Simulation summary

r2SCAN gives AgHf (#129) a formation enthalpy of -0.1 eV/atom. r2SCAN predicts that PtCaSi3 (#107) has a formation enthalpy of -0.7 eV/atom. r²SCAN+U gives MnMgO3 (#148) a formation enthalpy of -2.4 eV/atom. r2SCAN gives Mg44Ba5P10 (#65) a formation enthalpy of -0.4 eV/atom. As measured, PbF2 (Fm-3m) has a formation enthalpy of -675.99 kJ/mol, or -2.3354 eV/atom (β, 298.15 K). r²SCAN+rVV10 predicts that β-lead fluoride has a formation enthalpy of -2.6 eV/atom. r²SCAN+rVV10 gives Ti2CF2 (R-3m) a formation enthalpy of -2.4 eV/atom. optB86b-vdW predicts that Se5O4 (#3) has a formation enthalpy of -0.4 eV/atom. r²SCAN+rVV10 predicts that (CF4)(ClF) (R3m) has a formation enthalpy of -1.6 eV/atom. r2SCAN gives TmHgPb (P-62m) a formation enthalpy of -0.3 eV/atom. PBE gives Be2Sr (#191) a formation enthalpy of 0.5 eV/atom. r2SCAN predicts that Ir2MgB2 (#129) has a formation enthalpy of -0.4 eV/atom. r²SCAN+rVV10 predicts that GaNaCs2Sb2 (#72) has a formation enthalpy of -0.6 eV/atom. HSE06 gives ZrCuNaSe3 (#62) a formation enthalpy of -1.2 eV/atom. LDA gives TcRe3 (#221) a formation enthalpy of 0.1 eV/atom. r2SCAN predicts that NiLi (#187) has a formation enthalpy of 0.0 eV/atom. r2SCAN predicts that LiCu3S8 (R-3) has a formation enthalpy of -0.3 eV/atom.